Calculations on a free-standing (110) film of 8 cation layers cut from polar orthorhombic (Pca21) HfO2 (polar axis c, with 1 × (O replaced by NH) on each face per 36 Å² cell) with r²SCAN+rVV10 (remark: not checked against measurements) yield an average cation Bader charge in cation layer 1 from the surface (averaged over both surfaces) of 2.55 e, an average cation Bader charge in cation layer 2 from the surface (averaged over both surfaces) of 2.63 e, an average cation Bader charge in cation layer 3 from the surface (averaged over both surfaces) of 2.66 e and an average cation Bader charge in cation layer 4 from the surface (averaged over both surfaces) of 2.66 e.

With r²SCAN+rVV10, we obtain for a free-standing ZrO2 slab (parent phase: polar orthorhombic Pca21, orientation: (001), cation layers: 8) (polar c axis, 2 O replaced by 2 F apiece on each surface per 27 Å² cell, faces labeled by the as-cut polarization) (remark: not checked against measurements; the film left that phase as it relaxed, and what it became depends on the search) a mean cation Bader charge QB in cation layer 1 from the positively polarised surface of 2.78 e, a mean cation Bader charge QB in cation layer 2 from the positively polarised surface of 2.68 e, a mean cation Bader charge QB in cation layer 3 from the positively polarised surface of 2.67 e, a mean cation Bader charge QB in cation layer 4 from the positively polarised surface of 2.67 e, a mean cation Bader charge QB in cation layer 5 from the positively polarised surface of 2.67 e and a mean cation Bader charge QB in cation layer 6 from the positively polarised surface of 2.67 e.

Calculations on a free-standing (112) film of 6 cation layers cut from anatase (I41/amd) TiO2 (at -2% biaxial strain, bare) with r²SCAN+rVV10 (remark: not checked against measurements) yield an average cation Bader charge in cation layer 1 from the surface (averaged over both surfaces) of 2.24 e, an average cation Bader charge in cation layer 2 from the surface (averaged over both surfaces) of 2.35 e and an average cation Bader charge in cation layer 3 from the surface (averaged over both surfaces) of 2.35 e.

Calculations on a free-standing (111) film of 5 cation layers cut from monoclinic (P21/c) Hf0.5Zr0.5O2 (Hf and Zr in alternate planes, in-plane lattice relaxed, with areas as cut, bare) with r²SCAN+rVV10 (remark: not checked against measurements) yield an average cation Bader charge in cation layer 1 from the surface (averaged over both surfaces) of 2.62 e, an average cation Bader charge in cation layer 2 from the surface (averaged over both surfaces) of 2.66 e and an average cation Bader charge in cation layer 3 from the surface (averaged over both surfaces) of 2.66 e.

With r²SCAN+rVV10, we obtain for the 5-cation-layer free-standing (0001) slab of hexagonal wurtzite AlN (P63mc) (bare, faces named by its polarization as cut) (remark: not checked against measurements; the film left that phase as it relaxed, and what it became depends on the search) a mean cation Bader charge QB in cation layer 1 from the positively polarised surface of 2.41 e, a mean cation Bader charge QB in cation layer 2 from the positively polarised surface of 2.44 e, a mean cation Bader charge QB in cation layer 3 from the positively polarised surface of 2.44 e, a mean cation Bader charge QB in cation layer 4 from the positively polarised surface of 2.44 e and a mean cation Bader charge QB in cation layer 5 from the positively polarised surface of 2.41 e.